Within AM05, monoclinic AlNbO4 [C2/m] (-1.6% uniaxial strain along [010]) is found to have a hole mass (harmonic mean over directions) of 2.761 m_e.
C$_2$H$_8$N$_6$NiS$_2$ [P2$_1$/c] (under an applied pressure of 1 GPa) was studied in rVV10 (remark: doubtful), where its hole mass (harmonic mean over directions) equals 4.671 m_e.